Relaxed structures from a DFT study of these cases:
- N on O's site with added H near the interface of amorphous Al2O3 on bixbyite In2O3(001)
- N on O's site near the interface of amorphous Al2O3 on bixbyite In2O3(001)

They can include metastable forms and reference structures, such as a clean host or a free molecule. Learned potentials proposed many of the starting structures, and made any amorphous part.

A periodic cell (Al44HIn48NO137, charge +4), relaxed in r2SCAN:
231
Lattice="10.1571 0 0 0 10.1571 0 0 0 26.5713" pbc="T T T"
O 6.498 3.933 0.225
O 1.997 4.558 0.308
O 3.895 9.43 0.267
In 0.015 4.997 0.836
In 2.676 7.774 0.781
In 0.185 9.77 1
In 7.908 2.639 1.089
In 5.239 5.341 1.145
In 7.538 7.704 1.066
In 5.305 0.511 1.159
In 2.699 2.741 1.192
O 9.319 1.183 2.07
O 1.009 6.412 2.069
O 6.277 9.051 2.102
O 3.932 6.77 2.186
O 1.698 9.084 2.349
O 8.788 4.109 2.434
O 9.02 8.602 2.423
O 3.695 1.252 2.491
O 4.19 4.047 2.503
O 6.711 6.276 2.474
O 6.555 1.668 2.604
O 1.489 3.483 2.774
In 2.507 5.299 3.006
In 7.821 0.04 3.262
In 9.956 2.627 3.588
In 0.423 7.729 3.572
In 5.481 7.705 3.568
In 4.995 2.496 3.683
In 2.641 0.053 3.874
In 7.786 5.193 3.949
O 3.998 8.663 4.711
O 8.709 1.21 4.826
O 1.277 1.551 4.76
O 9.136 6.735 4.775
O 6.771 9.142 4.822
O 6.287 3.666 4.89
O 1.864 6.12 4.851
O 4.036 1.317 5.21
O 9.148 3.973 5.214
O 6.347 6.417 5.191
O 1.231 8.978 5.156
In 0.06 0.363 6.135
In 2.683 7.666 6.128
In 7.77 7.744 6.144
In 5.21 9.909 6.143
In 2.472 2.453 6.198
In 7.787 2.618 6.158
In 0.167 5.5 6.154
In 5.436 4.973 6.361
O 6.374 1.274 7.13
O 4.151 3.309 7.144
O 1.283 3.959 7.194
O 4.086 6.292 7.227
O 9.151 9.052 7.162
O 1.54 1.138 7.537
O 8.751 6.325 7.512
O 3.614 9.129 7.483
O 6.885 4.096 7.641
O 1.318 6.783 7.586
O 6.389 8.684 7.591
O 9.046 1.682 7.652
In 7.742 0.062 8.399
N 3.979 3.626 8.563
In 2.546 5.314 8.551
In 5.884 2.582 8.741
In 4.849 7.804 8.73
In 9.952 7.764 8.738
In 0.406 2.679 8.774
In 2.575 0.103 9.001
In 7.84 5.303 9.1
O 3.725 2.308 9.281
O 6.407 6.759 9.827
O 8.986 3.646 9.876
O 1.313 8.741 9.867
O 8.729 9.186 9.94
O 6.723 1.16 9.998
O 1.529 4.175 10.02
O 3.595 6.545 9.983
O 1.297 1.364 10.321
O 9.199 6.442 10.33
O 4.064 9.383 10.256
O 6.269 3.892 10.516
H 5.486 3.619 11.075
In 2.612 2.753 11.335
In 5.202 5.812 11.348
In 7.768 7.785 11.337
In 0.137 9.995 11.325
In 7.884 2.637 11.384
In 0.091 4.927 11.397
In 2.661 7.921 11.351
In 5.229 0.465 11.487
O 4.193 4.058 12.04
O 1.228 6.492 12.348
O 6.311 9.076 12.283
O 9.244 1.362 12.408
O 6.817 6.362 12.624
O 3.646 1.377 12.715
O 6.446 1.802 12.658
O 8.759 4.119 12.693
O 4.008 6.956 12.722
O 9.131 8.767 12.661
O 1.703 9.273 12.661
O 1.371 3.7 12.782
In 2.698 5.336 13.417
In 7.732 0.112 13.503
In 4.945 2.776 13.896
In 0.431 7.757 13.885
In 10.019 2.78 14.013
In 5.511 7.761 14.04
In 7.881 5.331 14.224
In 2.541 0.136 14.32
O 3.823 4.292 14.767
O 8.923 7.012 14.903
O 6.991 8.976 14.925
O 4.163 9.13 14.973
O 1.083 1.485 15.118
O 6.728 3.601 15.085
O 8.7 1.163 15.203
O 5.824 1.276 15.166
O 2.138 6.364 15.236
O 6.084 6.14 15.279
O 9.367 4.216 15.396
O 1.109 9.004 15.426
Al 7.269 2.033 15.802
Al 8.032 8.109 15.99
Al 0.002 0.219 16.142
Al 4.781 0.215 16.083
O 3.355 1.249 16.251
Al 6.062 4.743 16.314
Al 3.119 4.965 16.299
O 1.645 3.942 16.438
Al 1.756 7.323 16.728
Al 1.928 2.163 16.797
Al 0.086 4.806 16.807
O 9.151 9.1 16.945
O 4.637 4.089 17.123
O 0.194 6.54 17.254
O 7.512 4.884 17.4
O 7.063 7.619 17.355
O 7.329 2.115 17.549
O 5.648 9.98 17.521
O 0.632 1.14 17.566
O 3.049 6.235 17.593
O 1.471 8.588 17.983
O 9.817 3.982 18.407
Al 7.504 6.318 18.42
Al 9.873 8.151 18.369
O 2.438 2.847 18.525
Al 8.049 3.481 18.471
Al 5.89 8.421 18.495
Al 4.167 3.247 18.608
Al 6.531 0.878 18.707
O 4.197 8.213 18.942
Al 0.745 0.739 19.311
Al 3.789 6.421 19.316
O 5.985 6.527 19.256
Al 2.602 8.784 19.306
O 5.009 1.837 19.366
O 8.813 6.979 19.442
Al 1.122 3.605 19.513
O 6.849 9.445 19.561
O 9.76 9.536 19.635
O 6.918 3.955 19.714
O 4.221 4.604 19.706
O 2.446 0.309 19.777
O 7.72 1.494 19.999
O 2.188 7.269 20.1
O 0.296 2.201 20.242
Al 5.913 5.306 20.612
Al 8.233 9.892 20.65
O 1.845 4.735 20.674
Al 3.947 1.038 20.767
Al 6.521 2.588 20.915
O 4.375 6.35 21.204
Al 8.509 6.843 21.249
Al 1.541 6.338 21.432
O 3.108 2.452 21.546
Al 3.643 4.25 21.524
O 5.568 1.228 21.717
Al 9.348 2.311 21.679
O 7.257 5.744 21.716
O 5.458 3.942 21.787
O 7.859 8.43 21.777
O 3.741 9.49 21.76
O 9.155 0.567 22.034
O 10.003 6.178 21.968
O 7.809 3.005 22.089
Al 3.997 7.734 22.207
O 0.252 3.401 22.641
O 2.355 7.295 22.739
O 1.481 0.961 22.973
Al 1.946 2.822 22.966
Al 6.908 4.242 23.066
O 2.87 4.461 23.146
Al 2.93 10.152 23.17
Al 6.907 8.337 23.305
Al 0.002 0.049 23.378
Al 9.95 4.989 23.375
Al 5.71 1.202 23.461
O 5.199 7.763 23.524
O 0.111 8.533 23.897
O 6.87 10.037 23.968
O 4.085 0.93 24.11
O 8.409 4.715 24.124
O 6.163 2.733 24.168
O 6.067 5.37 24.165
O 7.925 7.41 24.381
Al 1.736 7.638 24.436
O 0.872 5.827 24.545
O 2.506 9.286 24.599
O 9.491 0.995 24.786
O 1.748 3.017 24.762
Al 4.853 6.416 24.885
Al 2.442 4.788 25.068
Al 7.473 5.844 25.173
Al 7.91 0.326 25.342
O 3.134 6.776 25.339
Al 9.432 7.78 25.333
Al 0.472 2.155 25.58
Al 5.325 3.229 25.623
Al 3.212 0.438 25.699
O 4.223 4.627 25.679
O 6.053 6.743 26.275
O 0.859 8.042 26.276
O 8.59 9.12 26.286
O 4.225 1.973 26.442
O 6.945 1.145 26.501
O 9.603 3.172 26.529
O 8.769 6.338 26.461
O 1.585 1.076 26.564

A periodic cell (Al44HIn48NO137, charge +5, net moment 1 μB), relaxed in r2SCAN:
231
Lattice="10.1571 0 0 0 10.1571 0 0 0 26.5713" pbc="T T T"
O 1.613 1.077 -0.001
O 6.626 4.094 0.099
O 2.144 4.549 0.252
O 3.925 9.413 0.264
In 0.116 5.06 0.735
In 2.661 7.777 0.795
In 0.189 9.784 0.987
In 7.968 2.719 1.066
In 7.574 7.742 1.092
In 5.32 0.532 1.172
In 2.725 2.728 1.216
In 5.269 5.384 1.153
O 9.326 1.227 2.027
O 1.089 6.43 2.014
O 6.322 9.109 2.093
O 3.964 6.802 2.197
O 1.715 9.103 2.329
O 8.857 4.173 2.386
O 6.734 6.315 2.447
O 9.057 8.64 2.427
O 3.738 1.268 2.517
O 4.236 4.057 2.455
O 6.583 1.741 2.559
O 1.54 3.509 2.787
In 2.561 5.321 3.024
In 7.85 0.103 3.264
In 9.958 2.675 3.567
In 0.472 7.737 3.565
In 5.504 7.787 3.554
In 5.045 2.544 3.703
In 2.661 0.059 3.867
In 7.853 5.244 3.905
O 1.237 1.52 4.686
O 4.024 8.723 4.71
O 8.71 1.273 4.818
O 6.341 3.776 4.841
O 1.87 6.184 4.819
O 9.174 6.78 4.76
O 6.781 9.244 4.821
O 6.444 6.56 5.096
O 4.018 1.397 5.229
O 9.178 4.005 5.196
O 1.253 9.009 5.152
In 0.06 0.385 6.144
In 2.373 2.461 6.094
In 2.709 7.715 6.134
In 7.823 7.835 6.141
In 7.777 2.662 6.176
In 0.159 5.537 6.162
In 5.217 9.964 6.187
In 5.633 5.201 6.329
O 4.114 3.616 6.736
O 6.322 1.365 7.178
O 1.35 3.99 7.155
O 4.136 6.369 7.19
O 9.185 9.08 7.183
O 8.715 6.321 7.508
O 3.638 9.146 7.498
O 1.626 1.175 7.553
O 9.08 1.691 7.616
O 6.863 4.099 7.598
O 1.301 6.822 7.555
O 6.414 8.734 7.58
N 4.054 3.799 7.983
In 7.753 0.099 8.433
In 2.513 5.427 8.557
In 0.452 2.641 8.793
In 4.903 7.822 8.789
In 9.922 7.751 8.775
In 5.857 2.626 8.875
In 2.595 0.024 9.063
H 3.387 2.526 9.221
In 7.827 5.253 9.16
O 3.927 1.829 9.628
O 6.428 6.802 9.845
O 9.122 3.619 9.902
O 1.329 8.676 9.888
O 8.737 9.171 9.943
O 6.776 1.162 10.023
O 1.721 4.063 9.958
O 3.636 6.467 9.965
O 1.306 1.314 10.341
O 6.424 4.037 10.342
O 9.233 6.401 10.33
O 4.095 9.256 10.306
In 5.265 5.592 11.33
In 7.833 2.691 11.392
In 0.14 4.864 11.377
In 7.755 7.751 11.35
In 2.704 7.851 11.379
In 0.13 9.96 11.356
In 5.221 0.446 11.489
In 2.597 2.631 11.5
O 4.108 4.006 12.13
O 1.253 6.433 12.333
O 6.32 9.066 12.287
O 9.212 1.349 12.397
O 6.825 6.311 12.618
O 6.424 1.793 12.653
O 8.766 4.114 12.693
O 4.061 6.869 12.687
O 9.129 8.728 12.669
O 1.704 9.21 12.677
O 3.647 1.282 12.8
O 1.329 3.66 12.8
In 2.731 5.295 13.415
In 7.721 0.1 13.495
In 4.943 2.766 13.895
In 0.434 7.699 13.879
In 9.974 2.739 14.024
In 5.512 7.733 14.008
In 7.882 5.315 14.226
In 2.534 0.073 14.352
O 3.827 4.277 14.813
O 8.922 6.992 14.916
O 6.979 8.96 14.918
O 4.16 9.075 15
O 1.067 1.442 15.119
O 6.715 3.584 15.086
O 8.682 1.147 15.212
O 5.806 1.26 15.178
O 2.097 6.338 15.229
O 6.093 6.14 15.28
O 9.347 4.188 15.409
O 1.098 8.945 15.457
Al 7.249 2.017 15.809
Al 8.009 8.089 15.987
Al 4.772 0.186 16.085
Al 10.139 0.194 16.148
O 3.336 1.206 16.278
Al 6.029 4.733 16.293
Al 3.088 4.963 16.308
O 1.627 3.923 16.456
Al 1.716 7.342 16.701
Al 1.911 2.137 16.791
Al 0.07 4.798 16.804
O 9.126 9.082 16.954
O 4.621 4.098 17.145
O 0.171 6.531 17.269
O 7.474 4.879 17.397
O 7.039 7.619 17.368
O 5.63 9.977 17.538
O 0.606 1.127 17.57
O 7.312 2.109 17.561
O 3.018 6.245 17.592
O 1.439 8.575 18.004
O 9.789 3.976 18.41
Al 7.469 6.308 18.416
Al 9.846 8.127 18.371
O 2.418 2.825 18.538
Al 8.02 3.492 18.459
Al 5.868 8.422 18.502
Al 4.141 3.24 18.603
Al 6.521 0.872 18.708
O 4.177 8.209 18.968
Al 0.722 0.727 19.308
Al 3.764 6.417 19.299
O 5.959 6.525 19.275
Al 2.574 8.776 19.31
O 5.005 1.853 19.385
Al 1.089 3.591 19.497
O 8.775 6.95 19.462
O 6.826 9.442 19.58
O 9.738 9.522 19.647
O 6.908 3.968 19.73
O 4.187 4.6 19.708
O 2.425 0.303 19.78
O 7.708 1.49 20.017
O 2.177 7.27 20.142
O 0.276 2.189 20.254
Al 5.873 5.299 20.612
Al 8.22 9.882 20.645
O 1.797 4.719 20.676
Al 3.91 1.036 20.752
Al 6.48 2.58 20.895
O 4.343 6.327 21.224
Al 8.463 6.815 21.256
Al 1.494 6.316 21.444
Al 3.599 4.256 21.5
O 3.078 2.447 21.551
O 5.533 1.214 21.71
Al 9.287 2.303 21.654
O 5.411 3.934 21.789
O 7.178 5.754 21.785
O 7.861 8.418 21.785
O 3.699 9.492 21.764
O 9.114 0.565 22.049
O 9.95 6.15 21.999
O 7.761 3.014 22.084
Al 3.932 7.739 22.159
O 0.183 3.375 22.678
O 2.311 7.283 22.763
Al 1.897 2.811 22.929
O 1.459 0.945 22.983
Al 6.83 4.232 23.048
O 2.812 4.477 23.115
Al 2.912 10.15 23.181
Al 6.92 8.359 23.295
Al 10.13 0.05 23.375
Al 5.694 1.192 23.438
Al 9.864 4.963 23.4
O 5.182 7.838 23.479
O 0.053 8.527 23.905
O 6.869 10.05 23.976
O 4.089 0.902 24.133
O 6.157 2.731 24.134
O 8.289 4.724 24.14
O 5.874 5.359 24.238
O 7.826 7.364 24.419
Al 1.687 7.634 24.45
O 0.824 5.774 24.583
O 2.49 9.269 24.611
O 1.787 2.989 24.735
O 9.497 1.005 24.805
Al 4.862 6.699 24.861
Al 2.456 4.763 24.961
Al 7.895 0.385 25.34
Al 7.39 5.767 25.294
O 3.138 6.744 25.326
Al 9.357 7.787 25.324
Al 0.511 2.15 25.562
O 4.275 4.504 25.621
Al 3.22 0.416 25.704
Al 5.447 3.11 25.671
O 6.003 6.813 26.29
O 0.826 8.023 26.261
O 8.548 9.16 26.285
O 6.907 1.306 26.43
O 4.26 1.966 26.476
O 9.68 3.225 26.497
O 8.748 6.35 26.479

A periodic cell (Al44HIn48NO137, charge +5, net moment 1 μB), relaxed in r2SCAN:
231
Lattice="10.1571 0 0 0 10.1571 0 0 0 26.5713" pbc="T T T"
O 6.522 3.954 0.21
O 2.017 4.57 0.319
O 3.908 9.444 0.268
In 0.026 5.02 0.78
In 2.693 7.787 0.759
In 7.537 7.722 1.039
In 0.188 9.775 0.975
In 5.319 0.532 1.144
In 7.925 2.656 1.069
In 5.245 5.355 1.125
In 2.705 2.74 1.178
O 9.331 1.192 2.057
O 0.996 6.404 2.063
O 6.287 9.076 2.084
O 3.934 6.79 2.186
O 1.696 9.084 2.327
O 8.82 4.122 2.415
O 9.013 8.614 2.409
O 3.712 1.246 2.515
O 4.201 4.061 2.473
O 6.716 6.299 2.452
O 6.564 1.698 2.595
O 1.539 3.456 2.798
In 2.508 5.299 2.97
In 7.824 0.061 3.235
In 0.413 7.735 3.537
In 5.474 7.75 3.531
In 9.976 2.635 3.565
In 4.992 2.523 3.653
In 2.616 0.054 3.848
In 7.834 5.238 3.894
O 1.283 1.532 4.75
O 3.999 8.718 4.708
O 8.704 1.236 4.801
O 1.876 6.093 4.841
O 9.15 6.753 4.776
O 6.769 9.195 4.815
O 6.271 3.699 4.865
O 6.375 6.494 5.133
O 1.219 8.96 5.131
O 9.153 3.987 5.202
O 4.063 1.446 5.29
In 0.026 0.348 6.086
In 7.778 2.627 6.128
In 0.167 5.498 6.145
In 2.667 7.64 6.082
In 7.779 7.78 6.129
In 5.215 9.938 6.148
In 2.471 2.407 6.228
In 5.507 5.052 6.262
O 6.343 1.331 7.152
O 1.374 3.937 7.178
O 4.059 6.116 7.199
O 9.143 9.059 7.162
O 1.47 1.058 7.503
O 8.729 6.312 7.514
O 3.602 9.026 7.452
O 9.021 1.715 7.634
O 6.867 4.152 7.554
O 1.317 6.751 7.577
O 6.373 8.712 7.569
O 3.898 3.009 7.998
In 7.74 0.089 8.398
In 2.558 5.278 8.527
In 9.915 7.732 8.729
N 3.548 1.999 8.846
In 0.422 2.618 8.776
In 6.011 2.706 8.79
In 4.864 7.816 8.756
In 2.477 10.086 8.945
In 7.824 5.3 9.145
O 6.428 6.876 9.83
O 9.107 3.651 9.888
O 3.631 6.458 9.948
O 1.281 8.64 9.885
O 8.735 9.191 9.922
O 6.8 1.209 9.996
O 4.151 2.202 10.026
O 1.683 4.08 10.013
O 4.034 9.318 10.239
O 1.3 1.298 10.313
O 9.202 6.444 10.344
O 6.417 4.114 10.356
In 5.292 5.762 11.311
In 7.748 7.827 11.333
In 0.099 9.991 11.332
In 5.193 0.492 11.428
In 7.839 2.723 11.386
In 0.123 4.923 11.36
In 2.676 7.874 11.353
In 2.491 2.625 11.513
H 4.938 3.474 11.475
O 4.319 3.94 12.064
O 6.266 9.114 12.27
O 9.209 1.4 12.398
O 1.204 6.502 12.371
O 6.376 1.851 12.624
O 6.826 6.394 12.634
O 1.702 9.26 12.624
O 8.773 4.153 12.69
O 4.019 6.854 12.688
O 9.081 8.808 12.662
O 3.619 1.344 12.811
O 1.361 3.756 12.817
In 7.662 0.153 13.501
In 2.628 5.409 13.514
In 0.373 7.817 13.869
In 4.927 2.704 14.021
In 9.98 2.775 14.023
In 5.508 7.737 14.029
In 7.881 5.337 14.227
In 2.524 0.115 14.332
O 3.785 4.269 14.741
O 8.936 7 14.92
O 7 8.942 14.901
O 4.159 9.095 14.97
O 1.097 1.538 15.118
O 6.725 3.572 15.109
O 5.887 1.202 15.167
O 8.707 1.163 15.2
O 6.077 6.107 15.277
O 2.211 6.382 15.321
O 9.35 4.206 15.407
O 1.036 9.092 15.351
Al 7.291 2.021 15.829
Al 8.039 8.11 15.995
Al 4.794 0.171 16.081
Al 10.143 0.239 16.132
O 3.396 1.266 16.206
Al 6.1 4.732 16.34
Al 3.15 4.923 16.327
O 1.647 3.943 16.44
Al 1.942 2.158 16.776
Al 0.072 4.772 16.824
Al 1.789 7.202 16.851
O 9.153 9.102 16.954
O 4.659 4.056 17.11
O 0.192 6.501 17.281
O 7.54 4.865 17.422
O 7.074 7.595 17.354
O 5.651 9.955 17.528
O 0.656 1.129 17.56
O 7.339 2.098 17.565
O 3.059 6.148 17.67
O 1.493 8.558 17.969
O 9.83 3.952 18.422
Al 7.534 6.308 18.432
Al 9.877 8.162 18.373
O 2.459 2.839 18.515
Al 8.067 3.449 18.503
Al 5.905 8.396 18.505
Al 4.187 3.23 18.616
Al 6.536 0.858 18.715
O 4.209 8.182 18.941
Al 0.768 0.742 19.31
O 6.015 6.516 19.272
Al 2.62 8.774 19.306
O 5.021 1.817 19.365
Al 3.806 6.398 19.359
Al 1.149 3.596 19.517
O 8.833 6.985 19.451
O 6.869 9.431 19.561
O 9.785 9.538 19.633
O 6.932 3.94 19.729
O 4.255 4.582 19.72
O 2.467 0.301 19.766
O 7.736 1.487 19.997
O 2.201 7.271 20.116
O 0.324 2.195 20.252
Al 5.939 5.29 20.621
Al 8.254 9.886 20.649
O 1.871 4.731 20.674
Al 3.963 1.029 20.767
Al 6.543 2.576 20.927
O 4.39 6.335 21.213
Al 8.526 6.84 21.258
Al 1.554 6.329 21.439
O 3.127 2.444 21.55
Al 3.669 4.239 21.534
O 5.584 1.218 21.718
Al 9.374 2.305 21.688
O 7.278 5.735 21.725
O 5.481 3.931 21.802
O 7.877 8.428 21.778
O 3.752 9.485 21.759
O 9.174 0.561 22.033
O 10.018 6.169 21.976
O 7.833 2.995 22.097
Al 4.006 7.729 22.205
O 0.273 3.396 22.654
O 2.369 7.285 22.746
O 1.497 0.96 22.979
Al 1.968 2.818 22.971
Al 6.927 4.236 23.069
O 2.891 4.457 23.152
Al 2.944 10.148 23.169
Al 6.918 8.339 23.299
Al 0.019 0.044 23.375
Al 9.963 4.983 23.381
Al 5.721 1.199 23.461
O 5.21 7.762 23.518
O 0.126 8.526 23.89
O 6.879 10.036 23.966
O 4.095 0.931 24.111
O 8.422 4.71 24.132
O 6.182 2.726 24.172
O 6.075 5.363 24.166
O 7.933 7.407 24.372
Al 1.746 7.637 24.434
O 0.883 5.817 24.558
O 2.518 9.285 24.601
O 9.509 0.993 24.782
O 1.777 3.014 24.771
Al 4.866 6.427 24.87
Al 2.461 4.788 25.066
Al 7.48 5.842 25.167
Al 7.921 0.335 25.33
O 3.147 6.78 25.339
Al 9.438 7.782 25.318
Al 0.489 2.154 25.568
Al 5.344 3.242 25.616
Al 3.223 0.442 25.693
O 4.236 4.632 25.685
O 6.057 6.76 26.263
O 0.864 8.038 26.271
O 8.6 9.125 26.271
O 4.241 1.983 26.446
O 6.966 1.153 26.5
O 9.626 3.176 26.517
O 8.771 6.348 26.451
O 1.599 1.078 26.564

A periodic cell (Al44HIn48NO137, charge +5, net moment 1 μB), relaxed in r2SCAN:
231
Lattice="10.1571 0 0 0 10.1571 0 0 0 26.5713" pbc="T T T"
O 9.696 3.214 0.009
O 6.693 4.115 0.059
O 2.162 4.58 0.181
O 3.906 9.375 0.31
In 0.193 5.015 0.861
In 2.656 7.712 0.87
In 0.223 9.755 0.979
In 7.948 2.72 1.112
In 2.762 2.766 1.14
In 5.232 5.389 1.069
In 7.584 7.738 1.068
In 5.283 0.529 1.231
O 9.314 1.177 2.003
O 1.202 6.375 2.1
O 6.326 9.095 2.093
O 4.259 4.002 2.257
O 3.974 6.753 2.27
O 6.711 6.313 2.391
O 9.064 8.6 2.442
O 1.714 9.105 2.368
O 3.696 1.298 2.548
O 8.852 4.106 2.529
O 6.545 1.728 2.591
O 1.477 3.568 2.621
In 2.681 5.204 3.244
In 7.841 0.078 3.255
In 10.059 2.562 3.486
In 5.485 7.755 3.537
In 0.484 7.712 3.573
In 4.968 2.628 3.73
In 2.669 0.081 3.91
In 7.76 5.284 3.85
O 6.566 3.714 4.748
O 4.019 8.685 4.72
O 8.778 1.25 4.784
O 1.341 1.634 4.767
O 1.773 6.297 4.844
O 9.115 6.682 4.755
O 6.805 9.187 4.815
O 3.741 4.069 5.011
O 6.333 6.486 5.118
O 1.248 9.039 5.169
O 4.119 1.31 5.287
O 9.504 3.832 5.419
H 10.142 3.368 5.992
In 2.634 2.621 6.111
In 7.754 2.591 6.102
In 5.315 4.986 6.099
In 2.712 7.716 6.144
In 7.764 7.771 6.138
In 0.129 0.42 6.151
In 0.207 5.687 6.22
In 5.238 9.911 6.156
O 9.17 9.09 7.149
O 6.366 1.333 7.151
O 1.358 4.043 7.195
O 4.082 6.243 7.251
O 1.663 1.249 7.516
O 6.777 4.177 7.457
O 8.735 6.354 7.516
O 3.638 9.105 7.501
O 9.089 1.732 7.601
O 1.33 6.878 7.635
O 6.403 8.717 7.579
N 3.817 3.13 8.303
In 7.757 0.094 8.4
In 2.558 5.385 8.554
In 0.479 2.693 8.778
In 6.054 2.714 8.755
In 4.883 7.809 8.766
In 9.908 7.798 8.78
In 2.522 0.015 8.979
In 7.786 5.312 9.103
O 3.774 2.253 9.213
O 9.082 3.651 9.848
O 6.417 6.852 9.851
O 1.298 8.725 9.903
O 8.729 9.231 9.946
O 6.71 1.198 9.98
O 1.66 4.154 10.005
O 3.624 6.516 9.979
O 4.056 9.4 10.25
O 1.372 1.36 10.316
O 6.413 4.088 10.297
O 9.189 6.447 10.318
In 5.257 5.643 11.322
In 7.827 2.743 11.372
In 0.106 4.935 11.367
In 7.752 7.79 11.352
In 2.697 7.91 11.372
In 0.138 10.019 11.355
In 5.227 0.481 11.49
In 2.559 2.731 11.481
O 4.105 4.051 12.097
O 1.239 6.495 12.325
O 6.312 9.102 12.278
O 9.215 1.404 12.368
O 6.433 1.835 12.636
O 6.813 6.35 12.617
O 3.64 1.35 12.74
O 8.75 4.158 12.676
O 4.051 6.921 12.679
O 9.128 8.78 12.66
O 1.707 9.267 12.667
O 1.31 3.728 12.807
In 2.717 5.351 13.409
In 7.721 0.136 13.489
In 4.941 2.803 13.88
In 0.427 7.746 13.878
In 9.971 2.78 14.018
In 5.508 7.758 14.012
In 7.873 5.348 14.224
In 2.532 0.119 14.344
O 3.814 4.304 14.785
O 8.915 7.027 14.9
O 6.979 8.988 14.908
O 4.16 9.116 14.973
O 1.064 1.482 15.106
O 6.711 3.61 15.074
O 8.681 1.179 15.191
O 5.806 1.284 15.151
O 2.104 6.374 15.22
O 6.079 6.156 15.275
O 9.342 4.223 15.397
O 1.096 8.991 15.438
Al 7.245 2.043 15.797
Al 8.011 8.121 15.981
Al 4.777 0.212 16.072
Al 10.142 0.221 16.138
O 3.338 1.236 16.25
Al 6.036 4.753 16.297
Al 3.094 4.974 16.298
O 1.624 3.946 16.438
Al 1.725 7.346 16.708
Al 1.913 2.164 16.785
Al 0.067 4.816 16.801
O 9.129 9.111 16.943
O 4.62 4.103 17.125
O 0.17 6.55 17.253
O 7.484 4.89 17.389
O 7.046 7.632 17.354
O 7.31 2.124 17.545
O 5.636 9.989 17.521
O 0.614 1.147 17.558
O 3.022 6.252 17.584
O 1.445 8.593 17.987
O 9.794 3.989 18.401
Al 7.481 6.322 18.406
Al 9.85 8.15 18.363
O 2.423 2.845 18.52
Al 8.026 3.497 18.458
Al 5.874 8.429 18.495
Al 4.149 3.25 18.596
Al 6.524 0.881 18.701
O 4.181 8.218 18.949
Al 0.73 0.741 19.299
Al 3.765 6.426 19.299
O 5.972 6.538 19.261
Al 2.58 8.787 19.299
O 5.006 1.856 19.371
O 8.786 6.969 19.445
Al 1.097 3.604 19.493
O 6.832 9.451 19.571
O 9.745 9.538 19.634
O 6.906 3.977 19.716
O 4.197 4.609 19.697
O 2.433 0.314 19.764
O 7.714 1.502 19.996
O 2.176 7.275 20.115
O 0.283 2.2 20.24
Al 5.883 5.313 20.606
Al 8.228 9.894 20.642
O 1.816 4.731 20.662
Al 3.921 1.037 20.751
Al 6.492 2.59 20.89
O 4.357 6.348 21.201
Al 8.477 6.824 21.242
Al 1.509 6.329 21.432
O 3.084 2.446 21.541
Al 3.609 4.249 21.493
O 5.551 1.216 21.699
Al 9.307 2.315 21.653
O 5.423 3.943 21.78
O 7.192 5.765 21.771
O 7.885 8.426 21.783
O 3.708 9.502 21.751
O 9.127 0.577 22.045
O 9.964 6.16 21.971
O 7.779 3.029 22.061
Al 3.96 7.752 22.152
O 0.205 3.393 22.649
O 2.333 7.297 22.738
Al 1.905 2.809 22.932
O 1.468 0.943 22.989
Al 6.848 4.231 23.049
O 2.831 4.471 23.105
Al 2.918 10.144 23.18
Al 6.968 8.343 23.308
Al 10.13 0.059 23.389
Al 5.71 1.171 23.43
Al 9.884 4.978 23.381
O 5.22 7.84 23.457
O 0.072 8.54 23.927
O 6.894 10.037 23.985
O 4.107 0.88 24.129
O 6.189 2.709 24.115
O 8.32 4.703 24.129
O 5.904 5.344 24.242
O 7.86 7.331 24.433
Al 1.716 7.614 24.441
O 0.843 5.82 24.53
O 2.523 9.241 24.605
O 1.761 3.006 24.726
O 9.492 1.027 24.811
Al 4.903 6.702 24.83
Al 2.478 4.782 24.938
Al 7.426 5.708 25.325
O 3.18 6.704 25.286
Al 9.394 7.748 25.336
Al 7.901 0.39 25.36
Al 0.508 2.163 25.584
O 4.319 4.439 25.611
Al 3.238 0.371 25.714
Al 5.519 3.045 25.682
O 6.015 6.824 26.274
O 0.86 7.998 26.286
O 8.572 9.153 26.286
O 6.892 1.33 26.431
O 4.282 1.915 26.462
O 8.791 6.316 26.512
O 1.623 1.065 26.551
